DFT results

Ba2F7Mn (Cc) was studied in r2SCAN+U, where its largest atomic moment equals 3.29 μB, its magnetisation equals 0.00 T and its lead of parallel spins over the best other order equals -22 meV per magnetic atom.
Within HSE06, AlBiO4 (I41md) is found to have a computed band gap of 1.4 eV.
FeO6Sb2Sc (Immm) was studied in r2SCAN+U+rVV10, where its net moment equals 0.0 μB per atom.
Within r2SCAN+rVV10, CuLaSiTe4 (P-1) (NSP calculation) is found to have a volume of 31 Å³ per atom.
Within r2SCAN, CGeSn (Cmmm) is found to have an energy of formation of 0.1 eV per atom.
F8Mn3 (P21/c) (double counting: following, bands: r2scan, kelvin: 600) was studied in r2SCAN+DMFT at 600 K, paramagnetic, where its gap of the paramagnet by DMFT equals 3.6 eV, its paramagnet's largest lasting local moment along one axis by DMFT equals 4.90 μB and its largest instantaneous local moment along one axis by DMFT equals 4.91 μB.
Within HSE06, Sr3VO6 (Cmc21) is found to have a computed least direct gap of 2.32 eV.
Within r2SCAN+rVV10, zinc phosphorus trisulfide (C2/m) is found to have a bulk modulus of 36 GPa.